First-principles data

At the DFT (r2SCAN) level, osbornite (titanium(III) nitride) shows a bulk elastic modulus of 295 GPa. In the lab, TiN (Fm-3m) shows a bulk modulus of 318 GPa (rock-salt). At the DFT (PBEsol) level, Mg$_{3}$Au$_{2}$In [#123] (remark: without LO-TO splitting) shows an ω$_{max}$(Γ) of 260 cm⁻¹.